Calculated properties

When the gas-phase dissociative ionization e⁻ + TeCl(OSiMe3) → TeCl⁺ + OSiMe3 + 2 e⁻ is calculated with CCSD(T)//ωB97X-D3(BJ) (remark: not checked against measurements), the thermodynamic threshold (T = 0 K) is 11.80 eV. When a C atom (in C9H16HfN2; bonded to H, 2 C and Hf; one of 5 alike) of the adsorbed product of the step O-Hf(C5H5)(NMe2)2* + O → O-Hf(C5H5)(NMe2)(NMeCH2)* + OH (earlier: HfCp(NMe2)3 binds at O-H and loses NMe2 as HNMe2) on hydroxylated monoclinic HfO₂(-111) surface (2.3 terminal OH/nm², 2.3 bridging OH/nm²) (surface coverage 0.76 nm⁻²) is calculated with r2SCAN+rVV10 (remark: the product may have lower forms), the d_C-H is 1.08 Å, the smallest bonded C–C distance is 1.41 Å, the maximum bond distance r_max(C–C) is 1.42 Å, the d_C-Hf is 2.56 Å and the vertical offset Δz from the highest non-H atom of the pre-adsorption surface is 2.9 Å. When Ag_{Zn}-Al_{Zn} in ZnO (charge 0, atom: Ag with 4 O at 2.24 to 2.37 Å, part of the defect) is calculated with r2SCAN ΔSCF (remark: such values missed their lab check, which had only other elements), the Ag 3d XPS chemical shift vs. Ag on the Zn site (q = -1) is 0.53 eV, the initial-state component of the Ag 3d XPS chemical shift, referenced to silver substituting for zinc in the -1 charge state is 0.52 eV and the final-state component of the Ag 3d CLS (vs. Ag_Zn with q = -1) is 0.01 eV. When Hf_{Si}-P_{Si} in α-quartz SiO₂ (charge 0, spin 1/2, about C1 symmetry, nucleus: Si with 4 O at 1.61 to 1.62 Å, 3.04 Å from the atom with the most spin) is calculated with HSE06 (remark: this charge is never the stable one; the isotropic part lacks core polarization), the A_iso(²⁹Si) is -34.7 MHz and the ²⁹Si anisotropic hyperfine parameter b (with A∥ = a + 2b) is -3.19 MHz. We ran PBEsol on Mg3 cluster on Cu(100) (most stable structure located, not reacted with the substrate) (remark: the same calculation in r2SCAN+rVV10 missed its lab check; a much lower form may have been missed; the program warned about an electronic state) and found that its energy gain per atom on clustering of isolated adatoms (positive if clustering is favourable) is 0.06 eV, its detachment energy of one atom to an isolated adatom is 0.06 eV, its energy per atom above the bulk-metal reference is -0.31 eV and its Eb/n relative to isolated gas-phase atoms (positive = bound) is 2.03 eV. When a Sb_{In} center in InP (total magnetic moment 0 μB for q = +2 and 1 μB for q = +1) is calculated with DD-r2SCAN (remark: such barriers missed their lab check, and real ones can be far lower), the Marcus-theory energy barrier to electron capture, initial charge +2 is 0.12 eV, the classical hole capture barrier at charge +1 from the configuration coordinate diagram is 0.33 eV and the nonradiative hole capture barrier in the Marcus approximation, charge state +1 before capture is 0.27 eV. We ran r2SCAN+rVV10 on a freestanding (111)-oriented Hf₀.₅Zr₀.₅O₂ thin film 6 cation layers thick, cut from the ferroelectric orthorhombic Pca2_1 phase (polar axis c, Hf and Zr in alternate planes, with 1 × (OH⁻ added on the positive face and H⁺ added on the negative face), doped with 1 Ge for Hf per 45 Å² cell, dopants in the outermost cation layer at the polarization's positive face) (remark: this method missed its lab check) and found that its E(Ge at site) − E(Ge at mid-film), negative if favorable is -0.747 eV per Ge. We ran PBEsol on α-In₂Se₃-prototype monolayer AlInSSe₂ (top to bottom Se-In-S-Al-Se) (reference: polar form with bottom tetrahedral metal, AbCaB configuration with both cations octahedral and the middle anion centred, at the polar form's lattice constant) (remark: not checked against measurements) and found that its energy relative to the polar phase is 366.48 meV per 5-atom cell. When a Zn atom (bonded to 4 O; 2.76 Å from the defect) at an O vacancy holding one H (charge -1; as H on metal; the missing O was bonded to 2 In and 2 Zn; nearest metals Zn at 1.9 Å, In at 1.9 Å, Zn at 2.1 Å, In at 2.4 Å and Zn at 2.7 Å) in non-crystalline In-Zn oxide of metal composition In:Zn = 1:3 is calculated with HSE06 on r2SCAN geometries (remark: such values missed their lab check; a learned potential made the glass; it may ionize in a larger cell; metals trap two of the electrons, and in HSE06 such forms are almost never as stable as charge +1), the electric quadrupole interaction constant C_Q(⁶⁷Zn) is 7.3 MHz. We ran rev-vdW-DF2 on the band of the O-H stretch of weakly hydrogen-bonded OH bonded to three La (the higher in wavenumber of 2 such; one mode per cell) at the reacting site after the step O-HfCl3* + H2O → O-HfCl2(OH)* + HCl (earlier: HfCl4 binds at O-H and loses Cl as HCl) on hydroxylated hexagonal La2O3(0001), with 10.0 OH per nm² (1.2 nm² cell) (remark: such values missed their lab check in r2SCAN+rVV10; one of several forms of this termination; the product may have lower forms) and found that its ω_harm is 3606 cm^-1. We ran HISS on an O_{As} center in GaAs (total magnetic moment 1 μB for q = 0 and 0 μB for q = -1) (remark: one charge is never the lowest (negative U); one vibration describes it poorly; from an extrapolated curve; such barriers missed their lab check, and real ones can be far lower) and found that its Marcus-theory energy barrier to electron capture, initial charge 0 is 0.02 eV, its classical hole capture barrier at charge -1 from the configuration coordinate diagram is 0.00 eV and its nonradiative hole capture barrier in the Marcus approximation, charge state -1 before capture is 0.03 eV. We ran r2SCAN ΔSCF on r2SCAN+rVV10 geometries on an O atom (in a molecule with no bond to the surface; bonded to C and Al) of intact adsorbed AlMe2(OiPr) on (0001) surface of ruthenium with every fcc hollow occupied by one hydrogen atom (surface coverage 0.99 nm⁻²) (remark: its lab check passed, but had no case like this; at best metastable, as a reacted form is lower) and found that its EB(O 1s) (EF = 0, calibrated to one experimental line) is 530.37 eV. We ran r2SCAN-D4//ωB97X-D3(BJ) on the reactant adduct Zr(N(CH₃)₂)4···OH of the gas-phase abstraction leading to Zr(CH₃NCH₂)(N(CH₃)₂)3 + H₂O (total electron spin 1/2) (remark: not checked against measurements) and found that its relative enthalpy at 298 K (vs. separated reactants) is -252.0 kJ/mol. We ran ωB97M-V//r2SCAN+rVV10 on the reaction Zr(OH)* + 3 F* → Zr vacancy + ZrF3(OH)(g) at a top Zr atom (originally bonded to 6 F; already out on the surface, 6.4 Å from its lattice site) on fluorinated (-111) facet of m-ZrO₂ carrying 18.0 F per square nanometre (reconstructed surface, 1.33 nm² cell) (remark: not checked against measurements; includes a rearrangement of the surface; the surface has many rebuilt forms, and lower ones may exist; the surface is metastable, as it has a lower form) and found that its etch product desorption energy is 2.80 eV. We ran PBEsol on HSE06 geometries on Ca on Ga's site next to Si on Ga's site in β-Ga2O3 [C2/m] (charge +1, spin 1/2, on the Ga site with 4 O at a mean 1.84 Å and the Ga site with 6 O at a mean 2.00 Å, about C1 symmetry, nucleus: Ga with 6 O at 1.93 to 2.06 Å, 2.06 Å from the atom with the most spin) and found that its CQ(⁶⁹Ga) is 10.5 MHz and its net spin within the atom's Voronoi cell is -0.004 electrons. When gaseous Sc(OH)(OiPr)2 (name: hydroxodiisopropoxoscandium) is calculated with B2GP-PLYP-D3(BJ)//ωB97X-D3(BJ) (remark: not checked against measurements), the IE_v is 9.59 eV, the IP_ad is 8.83 eV, the EA_ad is 0.24 eV and the anion vertical detachment energy is 0.57 eV.